First-principles data

Q: What does r²SCAN give for GaAs (F-43m) with Hg replacing 3.12% of the Ga atoms (6.9×10²⁰ cm⁻³) (periodic dopants in charge state q = 0, undoped lattice parameters from r2SCAN) (remark: not checked against measurements)?
A: The computed Eg(strained) − Eg(unstrained) for the dopant-induced lattice strain alone is -0.053 eV.